Simulation summary

formula; space group; system; method; sole stable charge state [e]
Ga7AlAs8; F-43m; Er on Ga's site, an ordered alloy, on the 24g site with 4 As neighbours at a mean 2.46 Å; DD-RSH-CAM; 0.00